DFT results

orthorhombic FeO(NO3) (Pna21, No. 33) by r²SCAN+U+rVV10 -> density 2.81 g/cm³, energy above competing phases 117 meV/atom
orthorhombic BeGaSiN3 (C222, No. 21) by HSE06 hybrid DFT -> calculated band gap 4.65 eV
trigonal CaMnSbO7 (P-3, No. 147) by r²SCAN+U+rVV10 -> net moment 0.00 μB per atom
orthorhombic MnB13C (Ima2, No. 46) by r2SCAN meta-GGA -> volume 7.5 Å³ per atom
tetragonal Ag5Cu2I8 (P-42m, No. 111), (111) surface by r2SCAN meta-GGA -> surface energy 0.13 J/m²
monoclinic KPdNb7O19 (Pc, No. 7) by r2SCAN meta-GGA -> volume 12.8 Å³ per atom
La7Mn7TaO24 (R3) by HSE06 hybrid DFT (remark: the magnetic order is undecided) -> net moment 0.69 μB per atom
tetragonal Sr3Rh2 (P4/mbm, No. 127) by r2SCAN meta-GGA -> net moment 0.07 μB per atom
monoclinic CaLaNiTaO6 (Pc, No. 7) by r²SCAN+U -> bulk modulus 165 GPa
K2PaSbO6 (Fm-3m) by r2SCAN meta-GGA -> calculated band gap 3.57 eV
orthorhombic NaPaO3 (Pnma, No. 62), (101) surface by r2SCAN meta-GGA -> ionization potential 4.68 eV
Ca2La3Si3 (P63/mcm) by DFT (PBEsol) -> shear modulus 33 GPa, Young's modulus 81 GPa